Calculated properties

Crystal, Space group, System, Theory, Remark, Result
La2Pt3InGe4, P-4m2, "neutral La-on-Pt antisite (4-fold site), 30-atom cell, from the pure elements", DFT-PBEsol, "doubtful: the cell, or its vacuum, may be too small for this result", formation energy 2.22 eV
As2 Ga3 P1, Cmc2_1, "(010) face, film thickness 10.2 Å", optB88-vdW, -, electron affinity (EA) 3.85 eV
Ge1 Sb2 Sc2 Te7, P-3m1, "substitutional Bi impurity at the Te site (next to 3 Sc), on 1 of 21 sublattice sites", DFT-r2SCAN, "doubtful: the moment doesn't fit the electron count, so bands are partly filled on this k-mesh", cell spin magnetic moment 0.777 μ_B; highest spin magnetic moment among all atomic sites 0.193 μ_B
Nb1 P3 Ta2, R32, "(10-10) face, film thickness 9.9 Å", DFT-r2SCAN, -, vacuum work function 4.11 eV
Te8 Ti1 W1 Zr2, C2/m, "ultrathin sheet, 1L", rVV10, -, average DOS within approximately ±0.2 eV of the Fermi level 0.675 states/eV per atom
Yb3PbO, Pm-3m, "Sc substituting for Yb, 16.7% Sc", WC, "doubtful: the average over energy may be far from the value at the Fermi level itself, and can even change the other way", average DOS within approximately ±0.4 eV of the Fermi level 1.594 states/eV per atom
La2NiTiO6, R-3, "(11-20) surface, 11.1 Å film", DFT-PBEsol, not the ground state, surface energy σ 1.07 J/m²
Pt1 S1 Sb1, P2_13, "neutral vacancy on the Sb sublattice, vs. pure elements, 24 atoms/cell", DFT-PBEsol, -, formation energy 2.00 eV
KRhTe2, R-3m, "neutral Te-on-Rh antisite, 28-atom cell, from the pure elements", DFT-HSE06, doubtful: it includes the strain energy of another functional's geometry, formation energy 2.99 eV
Al2 Au1 Ti3, P4/mmm, "neutral H interstitial, cell size N_atoms = 24", DFT-r2SCAN, -, average DOS within approximately ±0.4 eV of the Fermi level 0.790 states/eV per atom
Mo1 Ni8, I4/mmm, "(100) face, film thickness 7.4 Å", HISS, doubtful: it includes the strain energy of another functional's geometry, surface energy σ 0.24 J/m²
Cu2 S3 Si1, -, "(010) thin film, thickness t ≈ 11 Å (ordered-cell indices)", DFT-HSE06, -, ionisation energy 5.33 eV
Ag1 Pt5 Zn6, Cmmm, "neutral vacancy on the Pt sublattice (site 2 of 3), cell size N_atoms = 36", DFT-r2SCAN, -, average DOS within approximately ±0.4 eV of the Fermi level 0.227 states/eV per atom
CaAg2GaS4, I-42m, -, MACE-MPA-0 (machine-learned potential), without LO-TO splitting, top zone-centre optical mode 316 cm^-1
Cs1 Mg1 Rb1 Sn1, Amm2, "neutral Mg-on-Sn antisite defect (site 1 of 2), vs. pure elements, 32 atoms/cell", r2SCAN+D3(BJ), -, formation energy 2.16 eV
La2 Pd1 Si3, P6/mmm, -, rMGGAC, -, average DOS within approximately ±0.4 eV of the Fermi level 0.389 states/eV per atom
K3In2Br5, I4/mmm, "(110) surface, 9.8 Å film", DFT-HSE06, -, computed E_g 2.94 eV
Al1 C2 Mo1 Nb2, P3m1, "neutral vacancy on the Mo sublattice (3-fold site), vs. pure elements, 48 atoms/cell", PET-MAD-S 1.6 (machine-learned potential), -, formation energy 1.56 eV
Ni8Sn2Sb, Immm, "neutral Ni vacancy (10-fold site), 33-atom cell, from the pure elements", DFT (LDA), doubtful: it includes the strain energy of another functional's geometry, formation energy 0.71 eV
corundum-type In2O3, R-3c, "(11-20) face, film thickness 5.5 Å", HISS, doubtful: it includes the strain energy of another functional's geometry, surface energy σ 1.47 J/m²
Ag1 In4 Y5, P4/mmm, -, PET-MAD-S 1.6 (machine-learned potential), -, arithmetic mean of the Voigt and Reuss shear moduli 28.56 GPa; modulus of elasticity (Hill average) 73.61 GPa; single-crystal elastic constant C11 82.59 GPa; single-crystal elastic constant C12 38.25 GPa; single-crystal elastic constant C13 49.17 GPa; single-crystal elastic constant C33 86.55 GPa
Pt4In7Fe, Fd-3m, far pair, revTPSS, -, average DOS within approximately ±0.4 eV of the Fermi level 0.478 states/eV per atom; cell spin magnetic moment 6.038 μ_B; highest spin magnetic moment among all atomic sites 3.122 μ_B
Al6 As5 B2 N2 P1, P1, -, DFT-HSE06, doubtful: it includes the strain energy of another functional's geometry, excess enthalpy over a mechanical mixture of Cm Al3BNP3 and Cm Al3BNAs3 -8.276 meV per atom
Pd7 Ta1, C2/m, "neutral vacancy on the Pd sublattice (next to 8 Pd and 4 Ta), in the palladium-rich limit, using a cell of 32 atoms", DFT-r2SCAN, -, formation energy 1.70 eV
CaZnAsCl, -, "Se substituting for Cl in a sheet, 1 in 8", DFT-r2SCAN, -, substitution energy 2.55 eV
Cr1 Ti2, I4/mmm, "(101) face, film thickness 5.8 Å", TM, -, vacuum work function 3.46 eV
Ni4 Pd1 Sc5, P4/mmm, "(110) face, film thickness 8.9 Å", DFT-HSE06, -, average DOS within approximately ±0.2 eV of the Fermi level 0.489 states/eV per atom
Ga1 Sc3 Zn2, P-3m1, -, DFT-PBEsol, -, average DOS within approximately ±0.2 eV of the Fermi level 0.788 states/eV per atom; arithmetic mean of the Voigt and Reuss shear moduli 48.24 GPa; modulus of elasticity (Hill average) 121.8 GPa; single-crystal elastic constant C11 173.0 GPa; single-crystal elastic constant C12 51.82 GPa; single-crystal elastic constant C13 32.39 GPa
Al1 Ga1 Sb2, Pmm2, -, DFT-r2SCAN, -, a 4.358 angstrom; cell length b 4.358 angstrom; cell parameter along the c axis 18.43 angstrom
Mo2 V9, C2/m, -, DFT-r2SCAN, -, atomic volume 13.6 A^3/atom
Au1 Ni1 Y1, P2_1/c, "(001) face, film thickness 13.7 Å", DFT-HSE06, -, computed E_g 0.00 eV
Al5 In1 Sb6, Pm, "substitutional Ge impurity at the Al site (site 3 of 5), on 1 of 10 sublattice sites", DFT-PBEsol, -, a 7.661 angstrom; cell length b 4.408 angstrom; cell parameter along the c axis 10.77 angstrom; average of the 4 shortest interatomic distances from the doping site 2.735 angstrom; volume change per atom 0.524 %